[DFT-LDA] PbSe2 (Pbcn) (remark: doubtful: it includes the strain energy of another functional's geometry): E_f = -0.19 eV atom⁻¹